When a Si dangling bond (backed by two Si and one Ge) with added OH near the interface of SiO2 on Si0.5Ge0.5(001) strained to Si (at a depth of 0.8 Å in the Si0.5Ge0.5 from interface 2) is calculated with r²SCAN (remark: one site in one model; shallow levels aren't counted; a lower structure may be missing; its depth differs with its charge), the charge state stable throughout the band gap of Si0.5Ge0.5 is 0.00 e.